Calculations on an ordered Mg0.5Zn0.5Se(100) slab (space group Pmn2_1, #31) (10.2 Å film) with r2SCAN meta-GGA yield an electron affinity of 3.3 eV. With DFT (PBEsol), we obtain for PdRb2Br4Cl2 (space group I4/mmm, #139) an energy of formation of -1.2 eV per atom. Calculations on W on the Sn site in SnZnCu2S4 (space group I-42m, #121) (1 in 5) with DFT-LDA yield a net spin moment of the cell of 1.926 μB and a largest spin moment on one atom of 1.222 μB. With LAK, we obtain for PtNiCo2B4 (space group Cm, #8) (remark: doubtful: it includes the strain energy of another functional's geometry) an energy of formation of 0.0 eV per atom. Calculations on a neutral vacant Rh site in RhFe4Cr (space group F-43m, #216) (24-atom cell) with HSE12s yield a density of states within about 0.4 eV of the Fermi level of 0.396 states/eV per atom, a spin polarisation near the Fermi level of -31.49 %, a net spin moment of the cell of 69.7 μB and a largest spin moment on one atom of 3.879 μB. Calculations on Fe on the vanadium site in V2TiHf2S10 (space group P-3m1, #164) (1 in 6) with SevenNet-l3i5 (machine-learned potential) (remark: doubtful: it includes the strain energy of another functional's geometry) yield a substitution energy of 1.8 eV. With r2SCAN meta-GGA, we obtain for a Ni5Co(100) slab (space group Cmmm, #65) (10.4 Å film) a mean distance to the nearest neighbour of 2.416 Å, a distance between the film's outermost nuclei of 8.735 Å and a shortest distance between two atoms of 2.362 Å. With r2SCAN meta-GGA, we obtain for Ga on the Si site (6-fold site) in Au3SrSi2 (space group P-1, #2) (1 in 8) a lattice constant a of 4.338 Å, a lattice constant b of 7.632 Å, a lattice constant c of 8.309 Å, a mean distance from the doped site to its 6 nearest neighbours of 2.701 Å and a change in volume per atom of 0.624 %. With OFR2, we obtain for Y on the La site in In5CoLa (space group P4/mmm, #123) (1 in 4) (remark: doubtful: it includes the strain energy of another functional's geometry) a substitution energy of 0.2 eV. Calculations on Ag on the Zn site in ordered Cd0.25Hg0.5Zn0.25Te (space group P-42m, #111) (1 in 4) with HSE06 hybrid DFT (remark: doubtful: it includes the strain energy of another functional's geometry) yield a substitution energy of 1.4 eV. Calculations on Cu3Ag5 (space group Cm, #8) with r²SCAN+rVV10 yield a density of states within about 0.4 eV of the Fermi level of 0.272 states/eV per atom. With HSE06 hybrid DFT, we obtain for Al5NiPt2CuCo (space group Amm2, #38) a computed band gap of 0.0 eV. With BLYP, we obtain for HfW3N2 (space group P4mm) a density of states within about 0.4 eV of the Fermi level of 0.328 states/eV per atom. With DFT (PBEsol), we obtain for Ag substituting for Y in β-Y2Si2O7 (space group C2/m) (16.7% Ag) a net spin moment of the cell of 2 μB and a largest spin moment on one atom of 0.755 μB. With BEEF-vdW, we obtain for Sn on the Ta site in Pd2Ta (space group Immm, #71) (1 in 9) a substitution energy of 0.4 eV. With HISS, we obtain for a CaP4(010) slab (space group P2_1/c, #14) (7.7 Å film) an electron affinity of 3.4 eV. Calculations on an Al2AsBi(110) slab (space group I-42d, #122) (8.5 Å film) with MS0 yield a computed smallest direct gap of 1.406 eV. Calculations on AuMg3N (space group Pm-3m, #221) with DFT-LDA yield a density of states within about 0.4 eV of the Fermi level of 0.313 states/eV per atom. With HSEsol, we obtain for Ni9VSc2 (space group P4/mmm, #123) a density of states within about 0.4 eV of the Fermi level of 0.321 states/eV per atom. With vdW-DF2, we obtain for Pb on the vanadium site (7-fold site) in V5Se4 (space group I4/m, #87) (1 in 15) a density of states within about 0.4 eV of the Fermi level of 0.741 states/eV per atom. Calculations on Sb2CrS6 (space group C2/m) with BEEF-vdW yield a density of states within about 0.2 eV of the Fermi level of 0.350 states/eV per atom, a spin polarisation near the Fermi level of -28.18 % and a largest spin moment on one atom of 2.671 μB. Calculations on ordered Mg0.5Hg0.5Se (space group Pmn2_1, #31) with r2SCAN meta-GGA yield a lattice constant a of 4.303 Å, a lattice constant b of 8.539 Å and a lattice constant c of 6.059 Å. Calculations on a Rh3Ta(0001) slab (space group P6_3/mmc, #194) (4.4 Å film) with PBEsol+DMFT yield a largest lasting moment of a d shell in the paramagnet of 0.129 μB, a largest instantaneous moment of a d shell of 1.267 μB and a mass enhancement of the quasiparticles of 1.189. Calculations on Se substituting for Te (4-fold site) in ZrTiTe3 (space group P-1) (1 in 18) with HSE06 hybrid DFT yield a substitution energy of -0.7 eV.